Computed values

r2SCAN gives Al4LaLuO12Sc2 (C2/m) (remark: doubtful: it includes the strain energy of another functional's geometry) an energy of mixing from LaScAl2O6 and LuScAl2O6 in the P-3m1 structure of -8.384 meV/atom.